Computed values

When an O atom (bonded to 1 Ga and 2 Zn; 3.15 Å from the defect) at an O vacancy holding one H (charge -1; as H on metal; the missing O was bonded to 1 Ga and 3 Zn; nearest metals Zn at 1.5 Å, Zn at 1.6 Å, Zn at 1.8 Å, Zn at 2.0 Å and Zn at 3.3 Å) in non-crystalline Ga-Zn oxide of metal composition Ga:Zn = 1:2 is calculated with r²SCAN (remark: not checked against measurements; a learned potential made the glass; metals trap two of the electrons, and in HSE06 such forms are almost never as stable as charge +1; without the cell's charged background, about 0.2 eV higher per unit of positive charge; with the core hole its sign may differ), the initial-state O 1s binding-energy shift (relative to its element's mean in the defect-free film) is -0.35 eV and the initial-state O 1s binding-energy shift (relative to the same atom without the defect) is 0.03 eV. When an O atom (bonded to 3 In and 1 Ga; 2.63 Å from the defect) at interstitial H (charge +1; as a hydroxyl; nearest metals Zn at 2.4 Å, In at 2.5 Å, In at 2.6 Å, In at 2.7 Å and In at 2.7 Å) in amorphous phase of In-Ga-Zn-O with 4:1:1 cation stoichiometry is calculated with r²SCAN (remark: not checked against measurements; a learned potential made the glass; without the cell's charged background, about 0.2 eV higher per unit of positive charge; with the core hole its sign may differ), the initial-state O 1s binding-energy shift (relative to its element's mean in the defect-free film) is 0.00 eV and the initial-state O 1s binding-energy shift (relative to the same atom without the defect) is -0.06 eV. When an O atom (bonded to 1 In, 1 Ga and 1 Zn; 3.13 Å from the defect) at an O vacancy (charge +2; the missing O was bonded to 2 Ga and 1 Zn; nearest metals Ga at 2.1 Å, Ga at 2.7 Å, Zn at 2.7 Å, Ga at 3.4 Å and Zn at 3.9 Å) in amorphous InGaZnO4 (cooled at 270 K/ps) is calculated with r²SCAN (remark: not checked against measurements; a learned potential made the glass; without the cell's charged background, about 0.2 eV higher per unit of positive charge; with the core hole its sign may differ), the initial-state O 1s binding-energy shift (relative to its element's mean in the defect-free film) is -0.13 eV and the initial-state O 1s binding-energy shift (relative to the same atom without the defect) is -0.19 eV. When an O atom (bonded to 2 In and 1 Ga; 2.90 Å from the defect) at interstitial H (charge +1; as a hydroxyl; nearest metals In at 2.6 Å, In at 2.6 Å, In at 2.7 Å, In at 2.8 Å and Zn at 3.5 Å) in amorphous In-Ga-Zn oxide (In:Ga:Zn = 5:1:6) is calculated with r²SCAN (remark: not checked against measurements; a learned potential made the glass; includes a lasting rearrangement of the glass; without the cell's charged background, about 0.2 eV higher per unit of positive charge; with the core hole its sign may differ), the initial-state O 1s binding-energy shift (relative to its element's mean in the defect-free film) is -0.08 eV and the initial-state O 1s binding-energy shift (relative to the same atom without the defect) is 0.18 eV. When an O atom (bonded to 1 In and 2 Ga; 2.74 Å from the defect) at an O vacancy holding one H (charge -1; as H on metal; the missing O was bonded to 3 Ga; nearest metals In at 1.6 Å, Zn at 1.7 Å, In at 2.6 Å, Ga at 2.7 Å and Zn at 3.9 Å) in amorphous phase of In-Ga-Zn-O with 1:2:1 cation stoichiometry is calculated with r²SCAN (remark: not checked against measurements; a learned potential made the glass; metals trap two of the electrons, and in HSE06 such forms are almost never as stable as charge +1; without the cell's charged background, about 0.2 eV higher per unit of positive charge; with the core hole its sign may differ), the initial-state O 1s binding-energy shift (relative to its element's mean in the defect-free film) is 0.06 eV and the initial-state O 1s binding-energy shift (relative to the same atom without the defect) is 0.04 eV. We ran r²SCAN on an O atom (bonded to 1 In, 1 Ga and 1 Zn; 3.40 Å from the defect) at interstitial H (charge -1; as a hydroxyl; nearest metals Ga at 2.6 Å, In at 2.7 Å, In at 2.8 Å, In at 2.9 Å and Zn at 2.9 Å) in amorphous phase of In-Ga-Zn-O with 1:4:1 cation stoichiometry (remark: not checked against measurements; a learned potential made the glass; metals trap two of the electrons, and in HSE06 such forms are almost never as stable as charge +1; includes a lasting rearrangement of the glass; without the cell's charged background, about 0.2 eV higher per unit of positive charge; with the core hole its sign may differ) and found that its initial-state O 1s binding-energy shift (relative to its element's mean in the defect-free film) is -0.48 eV and its initial-state O 1s binding-energy shift (relative to the same atom without the defect) is -0.20 eV. We ran r²SCAN on an O atom (of a hydroxyl; neighbours Ga at 1.85 Å (which has 4 O), In at 2.14 Å (3 O); H at 0.992 Å; 0.99 Å from the defect) at interstitial H (charge -1; as a hydroxyl; nearest metals Ga at 2.3 Å, In at 2.5 Å, In at 2.8 Å, In at 3.1 Å and In at 3.4 Å) in non-crystalline In-Ga oxide of metal composition In:Ga = 1:1 (remark: not checked against measurements; a learned potential made the glass; metals trap two of the electrons, and in HSE06 such forms are almost never as stable as charge +1; includes a lasting rearrangement of the glass; without the cell's charged background, about 0.2 eV higher per unit of positive charge; with the core hole its sign may differ) and found that its initial-state O 1s binding-energy shift (relative to its element's mean in the defect-free film) is 0.16 eV and its initial-state O 1s binding-energy shift (relative to the same atom without the defect) is 0.62 eV. We ran r²SCAN on an O atom (bonded to 1 In, 1 Ga and 2 Zn; to 1 In, 1 Ga and 1 Zn without the defect; 3.52 Å from the defect) at interstitial H (charge +1; as a hydroxyl; nearest metals Zn at 2.4 Å, In at 2.7 Å, In at 2.7 Å, In at 2.7 Å and Ga at 3.4 Å) in amorphous In-Ga-Zn oxide (In:Ga:Zn = 3:1:2) (remark: not checked against measurements; a learned potential made the glass; without the cell's charged background, about 0.2 eV higher per unit of positive charge; with the core hole its sign may differ) and found that its initial-state O 1s binding-energy shift (relative to its element's mean in the defect-free film) is -0.17 eV and its initial-state O 1s binding-energy shift (relative to the same atom without the defect) is 0.00 eV. We ran r²SCAN on an O atom (bonded to 1 In and 2 Ga; 3.25 Å from the defect) at an O vacancy (charge 0; the missing O was bonded to 3 In; nearest metals In at 1.7 Å, In at 1.9 Å, In at 2.3 Å, In at 3.1 Å and Ga at 3.3 Å) in amorphous phase of In-Ga-Zn-O with 2:1:1 cation stoichiometry (remark: not checked against measurements; a learned potential made the glass; with the core hole its sign may differ) and found that its initial-state O 1s binding-energy shift (relative to its element's mean in the defect-free film) is -0.14 eV and its initial-state O 1s binding-energy shift (relative to the same atom without the defect) is -0.14 eV. When an O atom (bonded to 1 In, 1 Ga and 1 Zn; to 1 In, 1 Ga and 2 Zn without the defect; 3.15 Å from the defect) at an O vacancy (charge +2; the missing O was bonded to 2 In and 2 Zn; nearest metals Zn at 2.3 Å, In at 2.6 Å, Zn at 2.8 Å, In at 2.8 Å and Ga at 3.1 Å) in amorphous phase of In-Ga-Zn-O with 5:1:3 cation stoichiometry is calculated with r²SCAN (remark: not checked against measurements; a learned potential made the glass; includes a lasting rearrangement of the glass; without the cell's charged background, about 0.2 eV higher per unit of positive charge; with the core hole its sign may differ), the initial-state O 1s binding-energy shift (relative to its element's mean in the defect-free film) is 0.35 eV and the initial-state O 1s binding-energy shift (relative to the same atom without the defect) is -0.29 eV. We ran r²SCAN on an O atom (bonded to 1 In, 1 Ga and 1 Zn; 2.95 Å from the defect) at interstitial H (charge -1; as a hydroxyl; nearest metals Zn at 2.6 Å, In at 2.6 Å, In at 2.7 Å, Ga at 3.0 Å and Ga at 3.1 Å) in amorphous phase of In-Ga-Zn-O with 1:3:2 cation stoichiometry (remark: not checked against measurements; a learned potential made the glass; metals trap two of the electrons, and in HSE06 such forms are almost never as stable as charge +1; without the cell's charged background, about 0.2 eV higher per unit of positive charge; with the core hole its sign may differ) and found that its initial-state O 1s binding-energy shift (relative to its element's mean in the defect-free film) is -0.76 eV and its initial-state O 1s binding-energy shift (relative to the same atom without the defect) is 0.03 eV. We ran r²SCAN on an O atom (neighbours Ga at 1.90 Å (which has 5 O), Ga at 1.93 Å (5 O), Zn at 1.95 Å (4 O), In at 2.28 Å (6 O)) in amorphous phase of In-Ga-Zn-O with 4:2:3 cation stoichiometry (defect-free, quenched sample 1) (remark: not checked against measurements; a learned potential made the glass) and found that its initial-state O 1s binding-energy shift (relative to its element's mean in the defect-free film) is 0.15 eV. We ran r²SCAN on an O atom (bonded to 1 In, 2 Ga and 1 Zn; 3.84 Å from the defect) at interstitial H (charge -1; as H on metal; nearest metals In at 1.9 Å, In at 2.0 Å, Ga at 2.8 Å, Ga at 3.0 Å and In at 3.3 Å) in amorphous phase of In-Ga-Zn-O with 2:2:1 cation stoichiometry (remark: not checked against measurements; a learned potential made the glass; usually not the lowest form at this charge; without the cell's charged background, about 0.2 eV higher per unit of positive charge; with the core hole its sign may differ) and found that its initial-state O 1s binding-energy shift (relative to its element's mean in the defect-free film) is 0.24 eV and its initial-state O 1s binding-energy shift (relative to the same atom without the defect) is 0.03 eV. When an O atom (bonded to 2 Ga and 1 Zn; 2.89 Å from the defect) at an O vacancy holding two H (charge 0; as two H on metals; the missing O was bonded to 1 Ga and 3 Zn; nearest metals Zn at 2.0 Å, Zn at 2.1 Å, Ga at 2.6 Å, Zn at 2.8 Å and Zn at 3.3 Å) in amorphous phase of In-Ga-Zn-O with 1:3:6 cation stoichiometry is calculated with r²SCAN (remark: not checked against measurements; a learned potential made the glass; with the core hole its sign may differ), the initial-state O 1s binding-energy shift (relative to its element's mean in the defect-free film) is 0.26 eV and the initial-state O 1s binding-energy shift (relative to the same atom without the defect) is 0.25 eV. When an O atom (bonded to 2 In, 1 Ga and 1 Zn; 2.65 Å from the defect) at interstitial H (charge -1; as H on metal; nearest metals Zn at 1.5 Å, In at 2.0 Å, In at 3.3 Å, Zn at 3.6 Å and In at 3.7 Å) in amorphous phase of In-Ga-Zn-O with 1:1:2 cation stoichiometry is calculated with r²SCAN (remark: not checked against measurements; a learned potential made the glass; usually not the lowest form at this charge; includes a lasting rearrangement of the glass; without the cell's charged background, about 0.2 eV higher per unit of positive charge; with the core hole its sign may differ), the initial-state O 1s binding-energy shift (relative to its element's mean in the defect-free film) is -0.54 eV and the initial-state O 1s binding-energy shift (relative to the same atom without the defect) is -0.22 eV. We ran PBEsol on r2SCAN geometries on the model's only O atom bonded to one Ta in the amorphous Ta2O5 in a stack of TiN(001)–amorphous Ta2O5–TiN(001) junction (remark: atoms' shifts narrowly missed their lab check; one small model of the interface; the shift's zero is unsure by a few tenths of an eV) and found that its initial-state O 1s binding-energy shift (relative to the mean line 3 to 5.5 Å from the metal in the amorphous Ta2O5) is -0.88 eV. We ran r²SCAN on an O atom (bonded to 3 In; to 3 In and 1 Zn without the defect; 2.27 Å from the defect) at interstitial H (charge -1; as a hydroxyl; nearest metals In at 2.7 Å, In at 2.7 Å, In at 2.9 Å, In at 3.1 Å and Zn at 3.1 Å) in non-crystalline In-Zn oxide of metal composition In:Zn = 1:1 (remark: not checked against measurements; a learned potential made the glass; it may ionize in a larger cell; metals trap two of the electrons, and in HSE06 such forms are almost never as stable as charge +1; includes a lasting rearrangement of the glass; without the cell's charged background, about 0.2 eV higher per unit of positive charge; with the core hole its sign may differ) and found that its initial-state O 1s binding-energy shift (relative to its element's mean in the defect-free film) is -0.24 eV and its initial-state O 1s binding-energy shift (relative to the same atom without the defect) is -0.65 eV. When an O atom (bonded to 3 In and 1 Ga; 3.60 Å from the defect) at interstitial H (charge -1; as H on metal; nearest metals In at 1.8 Å, In at 2.2 Å, Ga at 2.3 Å, In at 2.6 Å and Ga at 3.5 Å) in amorphous In-Ga oxide (In:Ga = 2:1) is calculated with r²SCAN (remark: not checked against measurements; a learned potential made the glass; usually not the lowest form at this charge; without the cell's charged background, about 0.2 eV higher per unit of positive charge; with the core hole its sign may differ), the initial-state O 1s binding-energy shift (relative to its element's mean in the defect-free film) is 0.02 eV and the initial-state O 1s binding-energy shift (relative to the same atom without the defect) is -0.04 eV. When an O atom (bonded to 3 Ga; 3.37 Å from the defect) at an O vacancy (charge +2; the missing O was bonded to 3 Ga; nearest metals Ga at 2.4 Å, Ga at 2.5 Å, Ga at 2.6 Å, Ga at 3.5 Å and Ga at 3.5 Å) in amorphous Ga2O3 (a-Ga2O3) is calculated with r²SCAN (remark: not checked against measurements; a learned potential made the glass; includes a lasting rearrangement of the glass; without the cell's charged background, about 0.2 eV higher per unit of positive charge; with the core hole its sign may differ), the initial-state O 1s binding-energy shift (relative to its element's mean in the defect-free film) is -0.36 eV and the initial-state O 1s binding-energy shift (relative to the same atom without the defect) is -0.01 eV. We ran r²SCAN on an O atom (bonded to 1 In, 1 Ga and 2 Zn; 3.95 Å from the defect) at an O vacancy holding one H (charge -1; as H on metal; the missing O was bonded to 2 Ga and 1 Zn; nearest metals Zn at 1.7 Å, Ga at 1.8 Å, Ga at 2.6 Å, Zn at 2.9 Å and In at 3.2 Å) in amorphous phase of In-Ga-Zn-O with 2:1:2 cation stoichiometry (remark: not checked against measurements; a learned potential made the glass; it may ionize in a larger cell; metals trap two of the electrons, and in HSE06 such forms are almost never as stable as charge +1; includes a lasting rearrangement of the glass; without the cell's charged background, about 0.2 eV higher per unit of positive charge; with the core hole its sign may differ) and found that its initial-state O 1s binding-energy shift (relative to its element's mean in the defect-free film) is 0.03 eV and its initial-state O 1s binding-energy shift (relative to the same atom without the defect) is -0.03 eV. When an O atom (bonded to 3 In; 3.32 Å from the defect) at an O vacancy (charge 0; the missing O was bonded to 2 In, 1 Ga and 1 Zn; nearest metals Ga at 1.6 Å, In at 1.7 Å, Zn at 2.1 Å, In at 2.5 Å and In at 3.5 Å) in amorphous In-Ga-Zn oxide (In:Ga:Zn = 2:3:1) is calculated with r²SCAN (remark: not checked against measurements; a learned potential made the glass; with the core hole its sign may differ), the initial-state O 1s binding-energy shift (relative to its element's mean in the defect-free film) is -0.65 eV and the initial-state O 1s binding-energy shift (relative to the same atom without the defect) is 0.09 eV. We ran r²SCAN on an O atom (bonded to 1 In, 1 Ga and 1 Zn; to 1 In, 1 Ga and 2 Zn without the defect; 1.62 Å from the defect) at interstitial H (charge +1; as a hydroxyl; nearest metals Zn at 2.3 Å, Ga at 2.4 Å, Ga at 2.7 Å, Zn at 2.8 Å and Zn at 3.2 Å) in amorphous phase of In-Ga-Zn-O with 1:1:4 cation stoichiometry (remark: not checked against measurements; a learned potential made the glass; includes a lasting rearrangement of the glass; without the cell's charged background, about 0.2 eV higher per unit of positive charge; with the core hole its sign may differ) and found that its initial-state O 1s binding-energy shift (relative to its element's mean in the defect-free film) is 0.02 eV and its initial-state O 1s binding-energy shift (relative to the same atom without the defect) is -0.29 eV. When an O atom (bonded to 4 Ga; 2.63 Å from the defect) at interstitial H (charge +1; as a hydroxyl; nearest metals Ga at 2.4 Å, Ga at 2.5 Å, In at 2.7 Å, Ga at 2.8 Å and Ga at 3.0 Å) in non-crystalline In-Ga oxide of metal composition In:Ga = 1:5 is calculated with r²SCAN (remark: not checked against measurements; a learned potential made the glass; without the cell's charged background, about 0.2 eV higher per unit of positive charge; with the core hole its sign may differ), the initial-state O 1s binding-energy shift (relative to its element's mean in the defect-free film) is -0.09 eV and the initial-state O 1s binding-energy shift (relative to the same atom without the defect) is 0.18 eV. When an O atom (neighbours Zn at 1.95 Å (which has 4 O), Zn at 2.01 Å (4 O), Zn at 2.01 Å (3 O), In at 2.08 Å (5 O); 2.77 Å from the defect) at an O vacancy (charge 0; the missing O was bonded to 1 In and 3 Zn; nearest metals Zn at 1.6 Å, Zn at 1.8 Å, In at 1.9 Å, Zn at 3.1 Å and Zn at 3.2 Å) in non-crystalline In-Zn oxide of metal composition In:Zn = 1:3 is calculated with r²SCAN (remark: not checked against measurements; a learned potential made the glass; it may ionize in a larger cell; with the core hole its sign may differ), the initial-state O 1s binding-energy shift (relative to its element's mean in the defect-free film) is 0.13 eV and the initial-state O 1s binding-energy shift (relative to the same atom without the defect) is 0.27 eV. When an O atom (bonded to 4 In; 2.38 Å from the defect) at an O vacancy (charge +2; the missing O was bonded to 4 In; nearest metals In at 2.3 Å, In at 2.3 Å, In at 2.5 Å, In at 3.0 Å and In at 3.2 Å) in non-crystalline In-Ga oxide of metal composition In:Ga = 3:1 is calculated with r²SCAN (remark: not checked against measurements; a learned potential made the glass; includes a lasting rearrangement of the glass; without the cell's charged background, about 0.2 eV higher per unit of positive charge; with the core hole its sign may differ), the initial-state O 1s binding-energy shift (relative to its element's mean in the defect-free film) is 0.73 eV and the initial-state O 1s binding-energy shift (relative to the same atom without the defect) is 0.55 eV.